Calculated properties

Formula & Space group & Case & Method & Remark & Result & experiment \\
\hline
half-Heusler LiAlGe & - & - & revTPSS & - & density of states N(E) averaged over approximately E$_{F}$ ± 0.2 eV 0.033 states/eV per atom & - \\
MoSi$_{5}$Ge$_{6}$ & P3m1 & - & DFT (PBEsol) & - & elastic stiffness constant C$_{33}$ 180.8 GPa; elastic stiffness constant C$_{44}$ 32.53 GPa; VRH Poisson's ratio 0.289; longitudinal sound velocity v$_{l}$ (polycrystalline) 5.598 km s⁻¹; transverse sound velocity v$_{t}$ of the polycrystalline aggregate 3.050 km s⁻¹; elastic Debye temperature θ$_{D}$ 365.1 K & - \\
aluminum niobate & I$\bar{4}$m2 & - & MACE-MPA-0+D3(BJ) (machine-learned potential) & without LO-TO splitting & highest Γ-point phonon frequency 670 cm-1 & - \\
KRbH$_{2}$F$_{4}$ & I422 & - & r2SCAN meta-GGA & without LO-TO splitting & highest Γ-point phonon frequency 1367 cm-1 & - \\
VC$_{2}$ & P6/mmm & on the lattice of VB2 & DFT (PBEsol) & - & calculated band gap 0.00 eV & - \\
KInCl$_{3}$ & R3 & +0.5% biaxial strain in the (0001) plane & r2SCAN meta-GGA & - & calculated smallest direct gap 2.817 eV & - \\
Ru$_{3}$Zn & P$\bar{6}$m2 & - & DFT (PBEsol) & - & elastic stiffness constant C$_{13}$ 138.4 GPa; elastic stiffness constant C$_{33}$ 471.1 GPa; elastic stiffness constant C$_{44}$ 109.8 GPa; VRH Poisson's ratio 0.265; longitudinal sound velocity v$_{l}$ (polycrystalline) 6.333 km s⁻¹; transverse sound velocity v$_{t}$ of the polycrystalline aggregate 3.582 km s⁻¹ & - \\
CuInSiS$_{4}$ & I$\bar{4}$ & - & MACE-MPA-0 (machine-learned potential) & - & bulk elastic modulus 42 GPa & - \\
Mg$_{2}$HgZn$_{5}$S$_{8}$ & P3m1 & - & r2SCAN meta-GGA & - & softest optical mode frequency at q = 0 (negative if unstable) 20.88 cm-1 & - \\
Rb$_{3}$AuBr$_{2}$ & I4/mmm & - & r2SCAN meta-GGA & - & softest optical mode frequency at q = 0 (negative if unstable) 20.17 cm-1 & - \\
Fe$_{3}$RuGa$_{12}$ & Amm2 & - & DFT (PBEsol) & - & shear modulus (VRH average) 71.71 GPa; E$_{VRH}$ 179.1 GPa; highest Γ-point phonon frequency of the simulation cell 348.0 cm-1; mixing energy relative to FeGa$_{3}$ and RuGa$_{3}$ in the P42/mnm structure 4.027 meV atom⁻¹; VRH Poisson's ratio 0.249; longitudinal sound velocity v$_{l}$ (polycrystalline) 5.450 km s⁻¹ & - \\
GaIn3As4 & P2/m & at 1.5 GPa & r2SCAN meta-GGA & - & density of states N(E) averaged over approximately E$_{F}$ ± 0.2 eV 0.349 states/eV per atom & - \\
K$_{2}$YO$_{6}$Br & Fm$\bar{3}$m & - & SCAN+rVV10 & - & calculated band gap 1.06 eV & - \\
Ga$_{2}$Al$_{3}$P$_{3}$As$_{2}$ & Imm2 & at 1 GPa & HSE06 hybrid DFT & - & calculated band gap 2.11 eV & - \\
Ca$_{4}$TeSeF$_{4}$ & Cmmm & - & DFT-LDA & doubtful & electron effective mass m* 1.50 m_e & - \\
Ni5Ag & P4/mmm & - & r2SCAN meta-GGA & - & net magnetization 0.59 μB per atom & - \\
TeO2 & Pmc21 & - & rVV10 & - & ΔH$_{f}$ -1.08 eV per atom & TeO2 (P41212): formation enthalpy -77.3 kcal/mol (298 K) \\
ZnCdH$_{2}$O$_{2}$F$_{2}$ & Pm & - & SevenNet-0 (machine-learned potential) & without LO-TO splitting & highest Γ-point phonon frequency 3402 cm-1 & - \\
BaScLiSSe2 & Cmcm & +2% biaxial strain in the (100) plane & vdW-DF3-opt1 & - & strain energy E$_{s}$ 5.821 meV atom⁻¹; average of the two in-plane principal stresses (tension taken as positive) 2.097 GPa & - \\
Cu2GeS2Se & Imm2 & +0.5% biaxial strain in the (001) plane & DFT (PBEsol) & - & density of states N(E) averaged over approximately E$_{F}$ ± 0.2 eV 0.067 states/eV per atom; strain energy E$_{s}$ 0.281 meV atom⁻¹; average of the two in-plane principal stresses (tension taken as positive) 0.469 GPa & - \\
ZnCd$_{3}$SeTe$_{3}$ & R3m & - & r2SCAN meta-GGA & - & hole effective mass (harmonic mean over directions) 0.212 m_e & - \\
ZnPbHg2SeTe3 & Pmm2 & on the lattice of ZnCdHg2SeTe3 & DFT (PBEsol) & - & softest optical mode frequency at q = 0 (negative if unstable) -31.36 cm-1 & - \\
RhNiSb & P4/nmm & - & r2SCAN+rVV10 & - & density of states N(E) averaged over approximately E$_{F}$ ± 0.2 eV 0.156 states/eV per atom & - \\
In$_{2}$GaAlSb$_{4}$ & I$\bar{4}$ & - & PET-MAD-S 1.6 (machine-learned potential) & - & softest optical mode frequency at q = 0 (negative if unstable) 47.84 cm-1; mean phonon thermal conductivity κ$_{ph}$ at a temperature of 300 K 13.53 W/m·K; lattice thermal conductivity κ$_{⊥}$ (normal to c) at 300 K 14.07 W/m·K; lattice thermal conductivity in the c direction at 300 K 12.44 W/m·K; κ$_{l}$,avg (300 K, no isotope scattering) 13.59 W/m·K & - \\